Computed values

- CdHg2SeO6 (P-1, triclinic), (001) face, 13.9 Å thick film: r2SCAN+rVV10 electron affinity 5.87 eV
- MgGe2I6 (C2/m, monoclinic), isolated sheet, 2L: HSE06 hybrid DFT electron affinity 3.25 eV
- ordered HfPtS1.5Se2.5, As-on-S substitution (site 1 of 3) in a sheet, 1 of 9 replaced: GGA-PBEsol (remark: doubtful) electron affinity 5.18 eV
- Ag2InBS4 (I-4), (100) surface, 13.9 Å film: HISS electron affinity 3.33 eV
- YMoN3 (C2/c), (001) surface, 5.8 Å film: GGA-PBEsol electron affinity 3.86 eV
- anticotunnite Li2O, (001) face, 11.7 Å thick film: EV93 electron affinity 1.16 eV
- ordered Mg0.5Cd0.25Zn0.25O (Cm, monoclinic), (010) face, 6.7 Å thick film: r2SCAN+rVV10 electron affinity 3.69 eV
- LaYSc2O6 (Pmn21, orthorhombic), (110) face, 9.3 Å thick film: r2SCAN meta-GGA electron affinity 1.28 eV